First-principles data

crystal	space group	system	method	remark	electron affinity [eV]
PbTe	-	film, in (11-20) orientation,, thickness of about 11 Å, with substitution of the outermost Pb by Hg	LDA	-	4.87
Mo2SSeTe2	-	neutral Te vacancy (site 2 of 2) in a sheet, 36-atom cell	LDA	doubtful	4.44
(001)-oriented Zn<sub>2</sub>WO<sub>4</sub> surface	C2/c	10.8 Å thick film	PBEsol	doubtful: the cells may differ in a second way, such as a distortion that only some of them made, so their differences needn't come from the stated change	3.56
In2CrTeO8(0 1 0) surface	Cmmm	slab thickness = 10.3 Å	r²SCAN	-	6.62